Simulation summary

[r2SCANh] rhombohedral ordered CdS0.4Se0.6 in R3m, (0001)-plane biaxial strain: +1%: calculated minimum direct band gap = 1.603 eV